Calculated properties

crystal & system & method & remark & base-10 logarithm of the per-site net rate in s⁻¹ at 150 °C, assuming no competing reactions & base-10 logarithm of the per-site net rate in s⁻¹ at 250 °C, assuming no competing reactions & base-10 logarithm of the per-site net rate in s⁻¹ at 350 °C, assuming no competing reactions \\
\hline
amorphous Al2O3 with 7.2 OH per nm² & reaction [C2F3O2]* + Mo(CO)6 → [C2F3O2]Mo(CO)5* + CO at a full inhibitor layer of CF3COOH (bound by CF3COOH + OH* → C2O2F3* + H2O; 3.6 per nm²), 1.11 nm² cell, gas at 10 Pa & transition-state theory on r²SCAN+rVV10 & not checked against measurements; an unconfirmed saddle; one patch of a glass that a learned potential made; the separated products may be too high; the slab has a lower form; with estimated vibrations & -11.8 & -9.5 & -7.9 \\